We ran r2SCAN + spin-orbit coupling on monoclinic Fe$_2$Ni$_8$Sn (C2/m) and found that its magnetic anisotropy constant is 0.075 MJ/m³, its magnetic anisotropy energy is 0.0060 meV per magnetic atom, its magnetic anisotropy field is 0.20 T, its magnetic hardness parameter is 0.32 and its bound on the energy product is 119 kJ/m³.